Computed values

Q: What does r2SCAN+rVV10 give for a shorted capacitor of tetragonal (P4mm) PbTiO3 (001) on SrO-ended SrRuO3(001) and under SrO-ended SrMoO3(001) (17 cation planes thick, ending in TiO2, cubic perovskite SrRuO3 and cubic perovskite SrMoO3 strained to fit the film, abrupt single-domain model, polarized away from the top interface, at the interface that the polarization points away from) (remark: not checked against measurements)?
A: The number of contacts from film Ti to electrode Sr, normalized by interface area is 26.6 per nm², the minimum d(Ti–Sr) across the interface (film Ti, electrode Sr) is 3.35 Å, the mean interfacial bond length between film Ti and electrode Sr is 3.35 Å, the number of contacts from film Pb to electrode Sr, normalized by interface area is 6.6 per nm², the minimum d(Pb–Sr) across the interface (film Pb, electrode Sr) is 4.06 Å and the mean interfacial bond length between film Pb and electrode Sr is 4.06 Å.